| Compound | Space group | System | Method | Remark | Result |
|---|---|---|---|---|---|
| Bi2MoO6 | Pca21 | (100) surface, ending in O (out of 3 O) over 2 O (out of 3 O) and O, from the bulk band edges | r²SCAN | - | electron affinity 4.9 eV |
| diamond-cubic germanium | - | Te_Ge defect, in the growth regime where the defect forms most readily | r2SCAN with HSE06 band edges | - | formation energy with Fermi level at valence band top (charge +2) 1.29 eV; formation energy with Fermi level at valence band top (charge +1) 1.71 eV; formation energy with Fermi level at valence band top (charge 0) 2.44 eV; formation energy with Fermi level at valence band top (charge -1) 3.60 eV; formation energy with Fermi level at valence band top (charge -2) 4.54 eV |
| orthorhombic lanthanum indate | Pnma | In_La defect | r2SCAN with HSE06 band edges | - | transition level above valence band (+1/0) 0.47 eV; transition level below conduction band (+1/0) 3.83 eV; transition level above valence band (0/-2) 3.52 eV; transition level below conduction band (0/-2) 0.78 eV |
| BaCa2V2O8 | R-3 | (0001) surface, ending in Ca over 3 O, from the bulk band edges | r²SCAN | - | ionization energy 5.8 eV |
| Ba₃P₆Si₄ | P2₁/m | - | r2SCAN with HSE06 band edges | - | p type limit above valence band -0.19 eV; n type limit below conduction band -0.29 eV |
| Br₃CLiN₂Sr₂ | Fd3̄m | Na_Sr defect | DD-RSH-CAM | further charges may be stable | transition level above valence band (0/-1) 1.69 eV; transition level below conduction band (0/-1) 5.02 eV |
| stillwellite-type barium borophosphate | - | Hᵢ defect | HSE06 | - | transition level above valence band (+1/-1) 4.14 eV; transition level below conduction band (+1/-1) 3.39 eV |
| Lu₂Mo₃O₁₂ (lutetium molybdate) | Pbcn | Mg_Lu defect | r2SCAN with HSE06 band edges | - | emission width at 300 K (electron capture at charge 0) 0.67 eV |
| m-hafnia | - | Sn_Hf-Liᵢ pair | PBE0 | - | binding energy (positive if they attract) (Sn_Hf(0) + Li_i(+1) → Sn_Hf–Li_i(+1)) 0.21 eV; binding energy (positive if they attract) (Sn_Hf(-2) + Li_i(+1) → Sn_Hf–Li_i(-1)) 0.73 eV |
| Sr2YTaO6 | P21/c | Y vacancy | r2SCAN with HSE06 band edges | further charges may be stable | transition level below conduction band (-2/-3) 3.97 eV |
| Al₇Au₃Sm (0001) surface | R3̄c | top layer Sm, then 3 Al and, on the other side, top layer 3 Al, then Au₃Al | r²SCAN | - | mean surface energy 1.64 J/m²; mean tensile surface stress averaged over directions 1.3 N/m |
| zircon-type hafnium silicate | - | N_O-V_O pair | HSE06 | some electrons of v_O(-3) may be the host's own | binding energy (positive if they attract) (Fermi level at the conduction band's bottom) -1.01 eV |
| GeSc₆Te₅ (101̄) surface | C2/m | top layer Sc, then Sc₄GeTe₅ | r²SCAN | - | tensile surface stress averaged over directions 1.8 N/m |
| aeschynite-type CrO₆WY (100) surface | - | top layer a half-occupied layer of O, then a half-occupied layer of O, WO, Cr, O, Y, 2 O, 2 O, Y, O, Cr, WO, 2 O, 2 O and WO, from the bulk band edges | r2SCAN+U | - | electron affinity 5.1 eV |
| monoclinic arsenic selenide | - | Cuᵢ defect, in the growth regime where the defect forms most readily | r2SCAN+rVV10 with HSE06 band edges | - | formation energy with Fermi level at valence band top (charge +2) -0.47 eV; formation energy with Fermi level at valence band top (charge +1) -0.49 eV; formation energy with Fermi level at valence band top (charge -1) 2.72 eV |
| Ag2CdSiTe2Se2 | C2 | Si vacancy | r2SCAN+rVV10 with HSE06 band edges | - | unpaired electrons (charge +2) 0.00; unpaired electrons (charge 0) 0.00; unpaired electrons (charge -1) 1 |